crystal, symmetry, case, theory, remark, result
MgCd3STe3, "R3m, no. 160", -, DFT-LDA, -, directional harmonic mean hole mass ⟨1/m_h*⟩⁻¹ 0.168 m_e
UCdO4, "R-3m, no. 166", "Ga_Cd defect, substitution level 1/4", r2SCAN meta-GGA, -, ΔE_sub -0.34 eV
Ba4AuGa, "P4/mmm, no. 123", "Y_Ba defect (next to 5 Ba and 4 Ga), substitution level 1/16", PET-MAD-S 1.6 (machine-learned potential), -, ΔE_sub 0.17 eV
LaPdAgSn2, "P4/nmm, no. 129", -, MACE-MPA-0 (machine-learned potential), -, lowest zone-centre optic mode frequency (negative when imaginary) 36.51 cm⁻¹
SrCoGa5, "P4/mmm, no. 123", "Hf_Sr defect, substitution level 1/4", r2SCAN meta-GGA, -, density of states within about 0.4 eV of the Fermi energy 0.332 states/eV per atom
Zr2SSe3, -, "P_Se defect (site 3 of 3) in a sheet, substitution level 1/18", r2SCAN meta-GGA, doubtful, work function 6.31 eV
Y3Ge2Si2, "C2/m, no. 12", "(001) surface, film 6.7 angstroms in thickness", HSEsol, doubtful: it includes the strain energy of another functional's geometry, γ_surf 1.15 J m-2
CaCuPtGe2, "I-4m2, no. 119", "neutral Pt_Ge defect, 25-atom supercell, elemental reference states", r2SCAN meta-GGA, -, formation enthalpy 0.03 eV
TaMo, "C2/m, no. 12", -, r2SCAN+SOC, doubtful: it includes the strain energy of another functional's geometry, E_form -0.17 eV atom⁻¹
Pt2B, P63/mmc, "(10-11) surface, 9.8 Å film", PET-OMat-S (machine-learned potential), -, γ_surf 0.98 J m-2
Hf2ZrNbS8, "Pm, no. 6", -, vdW-DF3-opt2, doubtful: it includes the strain energy of another functional's geometry, E_form -1.57 eV atom⁻¹
W3AlO8, P-1, "S substituting for O (site 2 of 8), 1 in 32", mBEEF, doubtful: it includes the strain energy of another functional's geometry, ΔE_sub 4.65 eV
La2PtGa, "P2_1/m, no. 11", "(010) surface, film 6.5 angstroms in thickness", PET-MAD-S 1.6 (machine-learned potential), -, γ_surf 1.01 J m-2
BaSi4O9, "P-6c2, no. 188", "Pb_Si defect (4-fold site), substitution level 1/8", HSE06 hybrid DFT, -, ΔE_sub 7.89 eV
Fe3PtNi2, "P4/mmm, no. 123", "(110) surface, film 5.5 angstroms in thickness", r2SCAN meta-GGA, doubtful, spin polarization near the Fermi level -59.20 %
MgScTiS4, "Imma, no. 74", -, DFT (PBEsol), -, density of states within about 0.4 eV of the Fermi energy 0.484 states/eV per atom; spin polarization near the Fermi level 41.40 %; Hill-averaged shear modulus G_H 22.80 GPa; E_VRH 62.02 GPa; maximum site-projected spin moment 0.526 μB; Poisson's ratio (Hill) 0.360
Pt2Ag, "P-3m1, no. 164", "(0001) surface, film 14.0 angstroms in thickness", DFT (PBEsol), -, density of states within about 0.2 eV of the Fermi energy 0.938 states/eV per atom
ScGe2Sb3Te8, "Cm, no. 8", "nanosheet, 1 monolayer", HSE12, -, calculated lowest direct bandgap 0.354 eV
MgZrSb2, "P-3m1, no. 164", "(10-10) surface, film 10.6 angstroms in thickness", r2SCAN meta-GGA, -, calculated VBM–CBM gap 0.00 eV
NbPt5Pd2, "I4/mmm, no. 139", "Mo_Nb defect, substitution level 1/5", HSE06 hybrid DFT, -, density of states within about 0.4 eV of the Fermi energy 0.672 states/eV per atom
LaAl3Ge2, "P6_3/mmc, no. 194", "neutral H_i defect, 48-atom supercell, elemental reference states", rev-vdW-DF2, doubtful: it includes the strain energy of another functional's geometry, formation enthalpy 0.09 eV
HfZrTi2Si8, "Pmm2, no. 25", "neutral V_Ti defect (site 1 of 2), 48-site supercell", HSE06 hybrid DFT, -, density of states within about 0.4 eV of the Fermi energy 0.188 states/eV per atom
Ga3B5N7As, "R3m, no. 160", -, r2SCAN+D3(BJ), -, cell parameter a 2.737 angstrom; length of lattice vector c 65.71 angstrom
Ca2Co2BC, Imma, -, r2SCAN meta-GGA, -, density 3.764 g/cm3; mean nearest-neighbour distance 2.243 angstrom; cell parameter a 4.872 angstrom; lattice parameter b 4.875 angstrom; length of lattice vector c 16.41 angstrom; average nearest-neighbor distance around C (CN = 4) 1.928 angstrom
Y2IrNi, Fm-3m, "(110) surface, 11.9 Å film", HSE06 hybrid DFT, -, work function 3.33 eV
KTlI2, "R-3m, no. 166", "(11-20) surface, film 12.3 angstroms in thickness", HSEsol, doubtful: it includes the strain energy of another functional's geometry, γ_surf 0.17 J m-2
Mg3RuPd2Ge3, P-62m, -, PET-OMat-S (machine-learned potential), -, K_0 100 GPa
Ba4Cu3O6Se, "Im-3m, no. 229", -, r2SCAN-L, -, density of states within about 0.4 eV of the Fermi energy 0.165 states/eV per atom
Pb6SeTe5, "Pmmm, no. 47", "neutral V_Pb defect (site 2 of 4), 24-atom supercell, elemental reference states", HSE06 hybrid DFT, doubtful: it includes the strain energy of another functional's geometry, formation enthalpy 2.54 eV
Rh2Pt, "I4/mmm, no. 139", "neutral V_Rh defect, Pt-rich limit, 27-atom supercell", DFT-LDA, doubtful: it includes the strain energy of another functional's geometry, formation enthalpy 2.28 eV
NaCu3ZrSe2S2, Cmm2, -, HSE06 hybrid DFT, -, atomic volume 22.7 A^3/atom
La2HfRh4Ge3, P-4m2, "neutral Hf interstitial, 30-atom cell", HSEsol, -, density of states within about 0.4 eV of the Fermi energy 0.412 states/eV per atom